DFT results

Calculations on an N atom (in a molecule with no bond to the surface; bonded to 2 C and W; one of 2 alike) of intact adsorbed W(NtBu)2(NMe2)2 on β-Si<sub>3</sub>N<sub>4</sub>(0001) surface with 6.0 NH<sub>2</sub> and 6.0 NH groups per nm² (at a coverage of 0.67/nm²) with HSE06 ΔSCF on r2SCAN+rVV10 geometries (remark: its lab check passed, but had no case like this) yield a N 1s BE (vs. E<sub>vac</sub> of the adsorbate-free surface, one-point calibration to experiment) of 402.64 eV and a N 1s relative binding energy (substrate line set to zero) of 2.21 eV.
With r2SCAN ΔSCF on r2SCAN+rVV10 geometries, we obtain for an N atom (in NH2; bonded to 2 H, and to 2 Cu of the surface) of the adsorbed product of the step NH3 → NH2* + H* (NH3 dissociates at a bond to H) on bare Cu(100) (coverage 0.99 per nm²) (remark: the product may have lower forms) a N 1s core-level binding energy relative to E<sub>F</sub> (calibrated against one experimental peak) of 397.55 eV.
With r2SCAN ΔSCF on r2SCAN+rVV10 geometries, we obtain for an N atom (in a molecule with no bond to the surface; bonded to H and 2 Si; donating an H bond to O) of intact adsorbed SiMe3(NHSiMe3) on hydroxylated α-Al<sub>2</sub>O<sub>3</sub>(0001) termination with 15.3 μ-OH/nm² (at a coverage of 0.73/nm²) (remark: its lab check passed, but had no case like this) a N 1s BE (vs. E<sub>vac</sub> of the adsorbate-free surface, one-point calibration to experiment) of 401.98 eV.
With HSE06 ΔSCF on r2SCAN+rVV10 geometries, we obtain for an N atom (in C12H33HfN4; bonded to H, 2 C and Hf) of reacted Hf(NEtMe)4 (turned into C12H33HfN4 (with H from the slab, on Hf and O)) on (-111)-oriented monoclinic HfO<sub>2</sub> with a hydroxylated surface holding 2.3 terminal OH, 2.3 bridged OH and 2.3 H<sub>2</sub>O per square nanometre (at a coverage of 0.76/nm²) (remark: its lab check passed, but had no case like this; other products may be lower) a N 1s BE (vs. E<sub>vac</sub> of the adsorbate-free surface, one-point calibration to experiment) of 404.72 eV.
Calculations on an N atom (in C6H18N3Sn; bonded to 2 C and Sn; accepting an H bond from O) of the adsorbed product of the step O-H* + Sn(NMe2)4 → O-Sn(NMe2)3* + HNMe2 on hydroxylated wurtzite ZnO(10-10), with 3.0 terminal OH, 3.0 bridging OH and 3.0 H2O per nm² (coverage 0.75 per nm²) with r2SCAN ΔSCF on r2SCAN+rVV10 geometries (remark: its lab check passed, but had no case like this; the product may have lower forms) yield a N 1s BE (vs. E<sub>vac</sub> of the adsorbate-free surface, one-point calibration to experiment) of 403.01 eV.
With r2SCAN ΔSCF on r2SCAN+rVV10 geometries, we obtain for an N atom (bonded to 2 C and Zr, and to Si of the surface) of intact adsorbed Zr(NMe2)4 on low-cristobalite SiO<sub>2</sub>(101) with surface fluorine at an areal density of 4.9 nm⁻² (at a coverage of 0.61/nm²) (remark: its lab check passed, but had no case like this; at best metastable, as a reacted form is lower) a N 1s BE (vs. E<sub>vac</sub> of the adsorbate-free surface, one-point calibration to experiment) of 405.24 eV.
With r2SCAN ΔSCF on r2SCAN+rVV10 geometries, we obtain for an N atom (in C12H33HfN4, which has no bond to the surface; bonded to H, 2 C and Hf) of reacted Hf(NEtMe)4 (turned into C12H33HfN4 (with H from the slab, with no bond to the surface)) on Ru(0001) with 1 ML of H in fcc sites (at a coverage of 0.63/nm²) (remark: its lab check passed, but had no case like this; other products may be lower; the hole is probably overscreened in this small cell) a N 1s core-level binding energy relative to E<sub>F</sub> (calibrated against one experimental peak) of 400.53 eV.
Calculations on a surface N atom (bonded to 3 Al, and to Ta of the adsorbate; 0.2 Å above the adsorbate-free surface's top heavy atom) beside reacted Ta(NMe2)5 (split into C8H24N4Ta (on Al and N) and C2H6N (on Al)) on clean AlN(10-10) surface (at a coverage of 0.59/nm²) with r2SCAN ΔSCF on r2SCAN+rVV10 geometries (remark: its lab check passed, but had no case like this; other products may be lower) yield a N 1s BE (vs. E<sub>vac</sub> of the adsorbate-free surface, one-point calibration to experiment) of 402.13 eV, a N 1s relative binding energy (substrate line set to zero) of 1.02 eV, an initial-state contribution to the substrate-referenced nitrogen 1s binding-energy shift of 1.29 eV and a core-hole screening contribution to the N 1s BE shift relative to the substrate signal of -0.27 eV.
With PBEsol ΔSCF on r2SCAN+rVV10 geometries, we obtain for a surface N atom (bonded to 5 Ta, and to Mg of the adsorbate; 0.5 Å below the adsorbate-free surface's top heavy atom) beside intact adsorbed MgCp2 on bare cubic TaN(100), distorted (coverage 0.65 per nm²) (remark: its lab check passed, but had no case like this; the thin slab distorts; the surface is metastable, as it has a lower form; partly dissociated, with a bond stretched by over 18%; the slab is probably too thin, so it may be 0.4 eV off) a N 1s core-level binding energy relative to E<sub>F</sub> (calibrated against one experimental peak) of 397.79 eV and a N 1s relative binding energy (substrate line set to zero) of -0.85 eV.
With PBEsol ΔSCF on r2SCAN+rVV10 geometries, we obtain for an N atom (in C6H16HfN2; bonded to 2 C and Hf, and to Zr of the surface) of the adsorbed product of the step O-H* + O-Hf(NEtMe)3* → (O)2Hf(NEtMe)2* + HNEtMe (earlier: Hf(NEtMe)4 binds at O-H and loses NEtMe as HNEtMe) on hydroxylated monoclinic ZrO2(-111), with 4.5 bridging OH per nm² (coverage 0.75 per nm²) (remark: its lab check passed, but had no case like this; the product may have lower forms) a N 1s BE (vs. E<sub>vac</sub> of the adsorbate-free surface, one-point calibration to experiment) of 402.64 eV.
With RPBE ΔSCF on r2SCAN+rVV10 geometries, we obtain for an N atom (in C10H24N3W; bonded to C and W, and to Ti of the surface) of the adsorbed product of the step W(NtBu)2(NMe2)2 → W(NtBu)2(NMe2)* + NMe2* on clean TiN(100) surface (at a coverage of 0.86/nm²) (remark: its lab check passed, but had no case like this; the product may have lower forms) a N 1s core-level binding energy relative to E<sub>F</sub> (calibrated against one experimental peak) of 397.48 eV and a N 1s relative binding energy (substrate line set to zero) of 0.26 eV.
Calculations on an N atom (in C6H18N3Zr; bonded to 2 C and Zr, and to Ti of the surface; one of 2 alike) of the adsorbed product of the step O-H* + Zr(NMe2)4 → O-Zr(NMe2)3* + HNMe2 on (001)-oriented anatase TiO<sub>2</sub> after surface hydroxylation (4.7 × 10¹⁴ terminal OH groups/cm²) (at a coverage of 0.78/nm²) with HSE06 ΔSCF on r2SCAN+rVV10 geometries (remark: its lab check passed, but had no case like this; the real surface's full reconstruction is left out; the product may have lower forms) yield a N 1s BE (vs. E<sub>vac</sub> of the adsorbate-free surface, one-point calibration to experiment) of 403.59 eV.
Calculations on an N atom (in C9H17N2Zr; bonded to 2 C and Zr) of the adsorbed product of the step O-H* + ZrCp(NMe2)3 → O-Zr(C5H5)(NMe2)2* + HNMe2 on hydroxylated cubic bixbyite In<sub>2</sub>O<sub>3</sub>(111) (3.4 bridging OH/nm²) (at a coverage of 0.56/nm²) with PBEsol ΔSCF on r2SCAN+rVV10 geometries (remark: its lab check passed, but had no case like this; the product may have lower forms) yield a N 1s BE (vs. E<sub>vac</sub> of the adsorbate-free surface, one-point calibration to experiment) of 402.71 eV.
With r2SCAN ΔSCF on r2SCAN+rVV10 geometries, we obtain for an N atom (in C6H18N3Sn; bonded to 2 C and Sn, and to Si of the surface; N-C 1.48 to 1.49 Å, N-Sn 2.39 Å, N-surface Si 1.86 Å) of reacted Sn(NMe2)4 (split into C6H18N3Sn (on Ni and Si) and C2H6N (on Si)) on clean (010) face of orthorhombic NiSi (Pnma, shortest axis b) (at a coverage of 0.44/nm²) (remark: its lab check passed, but had no case like this; the thin slab distorts; the surface is metastable, as it has a lower form; other products may be lower) a N 1s core-level binding energy relative to E<sub>F</sub> (calibrated against one experimental peak) of 399.08 eV.
Calculations on an N atom (in C6H18N3Ti; bonded to 2 C and Ti, and to Y of the surface; one of 2 alike) of the adsorbed product of the step O-H* + Ti(NMe2)4 → O-Ti(NMe2)3* + HNMe2 on hydroxylated bixbyite Y2O3(111), with 3.1 bridging OH per nm² (coverage 0.52 per nm²) with PBEsol ΔSCF on r2SCAN+rVV10 geometries (remark: its lab check passed, but had no case like this; the product may have lower forms) yield a N 1s BE (vs. E<sub>vac</sub> of the adsorbate-free surface, one-point calibration to experiment) of 402.39 eV.
Calculations on a surface N atom (bonded to 2 H and Si, and to Si of the adsorbate; donating an H bond to N; 0.1 Å below the adsorbate-free surface's top heavy atom) beside intact adsorbed Si2Cl6 on Si(100)-(2×1), with one NH2 and one H on each dimer, and every NH2 on the same side of the row (coverage 0.85 per nm²) with HSE06 ΔSCF on r2SCAN+rVV10 geometries (remark: its lab check passed, but had no case like this) yield a N 1s BE (vs. E<sub>vac</sub> of the adsorbate-free surface, one-point calibration to experiment) of 403.85 eV.
Calculations on an N atom (bonded to 2 C and Hf, and to Al of the surface; one of 2 alike) of intact adsorbed Hf(NEtMe)4 on clean Al(111) surface (at a coverage of 0.69/nm²) with RPBE ΔSCF on r2SCAN+rVV10 geometries (remark: its lab check passed, but had no case like this) yield a N 1s core-level binding energy relative to E<sub>F</sub> (calibrated against one experimental peak) of 398.69 eV.